First-principles data

According to r2SCAN meta-GGA, Ge at the N position in AlN (total spin moment of 0 μB in the +5 charge state and 1 μB in the +4 charge state) (remark: one charge is never the lowest (negative U); an unsure charge correction; such values missed their lab check) has a Franck–Condon relaxation energy in charge state +5 after a vertical transition from charge state +4 of 1.70 eV and a Franck–Condon relaxation energy in charge state +4 after a vertical transition from charge state +5 of 1.45 eV.
According to PBE0-D3(BJ)//ωB97X-D3(BJ), formation of the SH⁺ fragment ion via e⁻ + Zr(SH) → Zr + SH⁺ + 2e⁻ in the gas phase (remark: not checked against measurements; a ground state's spin is unsure; an atom's spin-orbit lowering may be too small; the neutral has a lower form) has a reaction threshold energy from thermochemistry at 0 K of 14.21 eV.
At the PBE0-D3(BJ)//ωB97X-D3(BJ) level, the process CClBr(g) + e⁻ → CCl(g) + Br⁺(g) + 2e⁻ shows a reaction threshold energy from thermochemistry at 0 K of 14.43 eV.
At the rev-vdW-DF2 level, the reaction Ta(N(CH3)2)2N* → Ta(N(CH3)2)N* + N(CH3)2* on N-terminated ε-TaN(10-11) (remark: this method puts whole depositions too far uphill) shows a ΔEr (each adsorbed species calculated separately) of 0.36 eV.
According to optB88-vdW//rev-vdW-DF2, the reaction Ta(CH3)3Cl2(g) + 6 SiH3Cl(g) → TaSi2(s) + 3 SiH2Cl2(g) + SiCl2(g) + 9/2 H2(g) + 3 CH4(g) (remark: this method missed its lab check, putting depositions too far uphill) has a ΔE_rxn (electronic) of -2.46 eV, a free energy change of the reaction at 200 °C, 1 bar of each gas of -4.55 eV, a free energy change of the reaction at 300 °C, 1 bar of each gas of -4.99 eV and a free energy change of the reaction at 400 °C, 1 bar of each gas of -5.42 eV.
At the r2SCAN meta-GGA level, Cu at the Al/TiN coincidence phase boundary with (111) planes facing each other and Ti-terminated TiN (A = 0.90 nm² per solute, coincidence lattice of 13:12 surface meshes, azimuthal rotation 16.1°, TiN strained by -1.7% and -1.7%) (remark: this method missed its lab check; an idealized interface, with no sites tried inside the TiN; the fracture surfaces are metastable; a lower, rearranged form isn't counted; the conductor would break within itself first) shows a Δ(2γ_int) per solute atom in the Rice-Wang model, solute on the Al fracture surface (negative = embrittling) of 0.13 eV and a change in the Griffith work of interfacial separation due to the solute (solute on the Al fracture surface) of 0.02 J/m².
According to r²SCAN+rVV10 with HSE06 band edges, a P interstitial defect in tungstenite (S2W) (space group #194) (remark: a lower state may be missing) has a highest thermodynamically stable charge state of 0.00 e and a lowest stable charge state q of -1 e.
At the r²SCAN+rVV10 level, HexSH adsorbed on bare Cu(111) (molecular adsorption, coverage 0.67 nm⁻²) shows an adsorbate charge state from Bader charge analysis (net charge, electron gain negative) of 0.05 e and a ΔΦ of -0.90 eV.